{"formula": "sinhalite (AlMgBO4)", "xc": "r2SCAN+rVV10", "density ρ [g cm⁻³]": 3.49, "decomposition energy (negative if stable) [meV per atom]": -12, "cohesive energy E_c [eV atom⁻¹]": 6.38, "expt.": "density = 3.48 g/cm³ (sinhalite, specific gravity)"}